formula  symmetry  system  method  remark  isotropic hyperfine interaction parameter for tantalum-181 [MHz]
monoclinic hafnium dioxide  P2_1/c, No. 14  Lu(Hf)–Ta(Hf) complex, charge +1, spin 1/2, about C1 symmetry, nucleus: Ta with 7 O at 1.91 to 2.21 Å, part of the defect, 3.71 Å from the atom with the most spin  HSE06 hybrid DFT  transition-metal guests' couplings missed their lab check; the PAW potential made test molecules' isotropic parts too large; the isotropic part lacks core polarization; in a test radical the isotropic part was over 25% off the all-electron value  -3.06
wurtzite AlN  P63mc  Ta on Al's site, charge 0, spin 1, about C3v symmetry, nucleus: Ta with 5 N at 2.04 to 2.65 Å, part of the defect and with the most spin  PBEsol on HSE06 geometries  transition-metal guests' couplings missed their lab check; much of the isotropic part may be the PAW potential's error; the PAW potential made test molecules' isotropic parts too large; the orbital term is left out, and may be large; the isotropic part lacks core polarization  -195